First-principles data

CsKNa2Se2 (space group P4mm)
functional: MGGAC
directionally averaged hole effective mass (harmonic mean): 1.401 m_e

K2Pd3Se4 (space group Fmmm)
functional: DFT-r2SCAN
remark: doubtful
directionally averaged hole effective mass (harmonic mean): 0.920 m_e